{"compound": "aqueous oxidation of the Si-H bond of Si(SiH3)(CH3)(OH)-H (a cluster model of silicon with carbon) by HO2⁻", "system": "with 3 extra water molecules treated explicitly, 1 mol L⁻¹ etchant, oxidation via a multistep mechanism", "method": "ωB97M-V/SMD//B3LYP-D4", "remark": "this method missed its lab check; no saddle was found, so a constrained structure stands in for it", "free energy of the Si–O bond-forming transition state TS1 relative to the isolated reactants at 25 °C [kJ/mol]": 28.5}
{"compound": "solution-phase Si-Si bond oxidation of Si(OH)₃-SiH₃ (Si cluster model, oxidizer: H₂O₂, solvent: water)", "system": "with 4 extra water molecules treated explicitly, 1 mol L⁻¹ etchant, oxidation via a multistep mechanism", "method": "ωB97M-V/SMD//B3LYP-D4", "remark": "this method missed its lab check; in ωB97M-V/SMD it lies below a neighboring minimum, so is no barrier from that side", "ΔG‡(TS1) vs. separated reactants (Si–O formation + H transfer, 25 °C) [kJ/mol]": 68.4}
{"compound": "the aqueous cleavage of the Si-C bond of Si(OH)3-CH2SiH3 (a cluster model of SiC or SiCO) by F⁻", "system": "3 further explicit waters, etchant at 1 mol/L, associative path", "method": "PBE0-D3(BJ)/SMD//B3LYP-D4", "remark": "this method missed its lab check; in ωB97M-V/SMD it lies below a neighboring minimum, so is no barrier from that side", "free energy of the Si–F bond-forming transition state TS1 relative to the isolated reactants at 25 °C [kJ/mol]": 50.5}
{"compound": "oxidation of the Si–C bond in low-k OSG (modeled as a Si(OH)₃-CH₃ cluster) by H₂O₂ in water", "system": "with 3 extra water molecules treated explicitly, 1 mol L⁻¹ etchant, oxidation via a multistep mechanism", "method": "LC-ωPBE-D3(BJ)/SMD//B3LYP-D4", "remark": "this method missed its lab check; in ωB97M-V/SMD it lies below a neighboring minimum, so is no barrier from that side", "Gibbs free energy of the first transition state (Si-O bond formation and 2 H transfers) relative to the separated reactants at 25 °C [kJ/mol]": 98.5}
{"compound": "aqueous-phase oxidation of Ga(OH)₂(H₂O)-AsH₂ (a model cluster for GaAs) with H₂O₂ at the Ga-As bond", "system": "with 3 extra water molecules treated explicitly, 1 mol L⁻¹ etchant, oxidation via a multistep mechanism", "method": "ωB97M-V/C-PCM//B3LYP-D4", "remark": "this method missed its lab check; probably too high, as this functional overestimates saddles with a long O-O bond; includes the metal's uptake of water; the metal may hold too few waters", "Gibbs energy of the first transition state relative to the separated reactants (As-O forms, O-O breaks and 2 H transfers, 25 °C) [kJ/mol]": 114.2}
{"compound": "the aqueous cleavage of the Si-O bond of SiH-O at a corner of the cage Si4O6, whose other corners bear H (a cluster model of hydrogen silsesquioxane) by OH⁻", "system": "3 further explicit waters, etchant at 1 mol/L, associative path", "method": "ωB97M-V/SMD//B3LYP-D4", "remark": "this method missed its lab check; no saddle was found, so a constrained structure stands in for it", "free energy of the Si–O bond-forming transition state TS1 relative to the isolated reactants at 25 °C [kJ/mol]": 43.5}
{"compound": "aqueous-phase Si–N bond cleavage by H2O in the silicon nitride model cluster Si(OH)₃-N(SiH₃)₂", "system": "microsolvated by 3 additional waters, in pure water, associative channel", "method": "r2SCAN-D4/SMD//B3LYP-D4", "remark": "this method missed its lab check; in ωB97M-V/SMD it lies below a neighboring minimum, so is no barrier from that side", "Gibbs free energy of the first transition state (Si-O bond formation and 2 H transfers) relative to the separated reactants at 25 °C [kJ/mol]": 78.0}
{"compound": "Ge(SiH₃)₂(OH)-H + HO₂⁻ reaction (Ge-H oxidation in water, cluster model of SiGe)", "system": "with 3 extra water molecules treated explicitly, 1 mol L⁻¹ etchant, oxidation via a multistep mechanism", "method": "r2SCAN-D4/SMD//B3LYP-D4", "remark": "this method missed its lab check; no saddle was found, so a constrained structure stands in for it", "free energy of the Ge–O bond-forming transition state TS1 relative to the isolated reactants at 25 °C [kJ/mol]": 26.9}
{"compound": "aqueous oxidation of the Si-H bond of Si(OSiH3)3-H (a cluster model of silicon's native oxide) by H2O2", "system": "with 3 extra water molecules treated explicitly, 1 mol L⁻¹ etchant, oxidation via a multistep mechanism", "method": "LC-ωPBE-D3(BJ)/SMD//B3LYP-D4", "remark": "this method missed its lab check; in ωB97M-V/SMD it lies below a neighboring minimum, so is no barrier from that side", "Gibbs free energy of the first transition state (Si-O bond formation and 2 H transfers) relative to the separated reactants at 25 °C [kJ/mol]": 79.9}
{"compound": "Si(OSiH₃)₂(GeH₃)-GeH₃ + CH3C(O)OOH reaction in water (Si–Ge bond oxidation, cluster model of SiGe under native oxide)", "system": "with 3 extra water molecules treated explicitly, 1 mol L⁻¹ etchant, oxidation via a multistep mechanism", "method": "LC-ωPBE-D3(BJ)/SMD//B3LYP-D4", "remark": "this method missed its lab check; in ωB97M-V/SMD it lies below a neighboring minimum, so is no barrier from that side", "ΔG‡(TS1) vs. separated reactants (Si–O formation + H transfer, 25 °C) [kJ/mol]": 61.7}
{"compound": "cleavage of the Si–O bond by H₃PO₄ in water for the SiF₃-OSi(OH)F₂ cluster model of SiO₂", "system": "3 additional explicit H₂O, etchant at 1 mol L⁻¹, associative reaction path", "method": "ωB97M-V/SMD//B3LYP-D4", "remark": "this method missed its lab check; the vibrations don't confirm a saddle", "ΔG‡(TS1) vs. separated reactants (Si–O formation + H transfer, 25 °C) [kJ/mol]": 29.7}
{"compound": "H₃PO₄-mediated Si–O bond hydrolysis in SiF₃–OSi(OH)₃ (SiO₂ cluster model) in water", "system": "3 additional explicit H₂O, etchant at 1 mol L⁻¹, associative reaction path", "method": "ωB97M-V/SMD//B3LYP-D4", "remark": "this method missed its lab check; no saddle was found, so a constrained structure stands in for it", "free energy of the Si–O bond-forming transition state TS1 relative to the isolated reactants at 25 °C [kJ/mol]": 18.6}
{"compound": "the aqueous cleavage of the Si-Si bond of SiH2(OH)-SiH2BH3⁻ (a cluster model of boron-doped silicon) by HF2⁻", "system": "3 further explicit waters, etchant at 1 mol/L, associative path", "method": "DLPNO-CCSD(T)/CBS//B3LYP-D4 plus ωB97M-V/SMD solvation", "remark": "this method missed its lab check; no saddle was found, so a constrained structure stands in for it; continuum solvation is poor at so high a charge", "free energy of the Si–F bond-forming transition state TS1 relative to the isolated reactants at 25 °C [kJ/mol]": 54.2}
{"compound": "the aqueous cleavage of the Si-N bond of SiF3-N(SiH3)2 (a cluster model of silicon nitride) by water", "system": "3 further explicit waters, in pure water, associative path", "method": "ωB97M-V/SMD//B3LYP-D4", "remark": "this method missed its lab check; no saddle was found, so a constrained structure stands in for it", "ΔG‡(TS1) vs. separated reactants (Si–O formation + H transfer, 25 °C) [kJ/mol]": 29.4}
{"compound": "the aqueous cleavage of the Hf-O bond of Hf(OH)3-OHf(OH)3 (a cluster model of HfO2) by H2PO4⁻", "system": "3 further explicit waters, etchant at 1 mol/L, a path on which the metal first binds the new group", "method": "ωB97M-V/SMD//B3LYP-D4", "remark": "this method missed its lab check; in ωB97M-V/SMD it lies below a neighboring minimum, so is no barrier from that side; includes the metal's uptake of water; the metal may hold too few waters; forms with a further bridge, which can be much lower, were left out", "free energy of the Hf–O bond-forming transition state TS1 relative to the isolated reactants at 25 °C [kJ/mol]": -68.1, "free energy of the hydrogen-transfer transition state TS2 with respect to the isolated reactants at 25 °C [kJ/mol]": -80.8}
{"compound": "Si-H cleavage reaction between the OH⁻ anion and SiGe in aqueous media (cluster model: Si(GeH₃)₂F-H)", "system": "3 additional explicit H₂O, etchant at 1 mol L⁻¹, associative reaction path", "method": "ωB97M-V/SMD//B3LYP-D4", "remark": "this method missed its lab check; in ωB97M-V/SMD it lies below a neighboring minimum, so is no barrier from that side", "Gibbs free energy of the first transition state (Si-O bond formation and 2 H transfers) relative to the separated reactants at 25 °C [kJ/mol]": 33.2}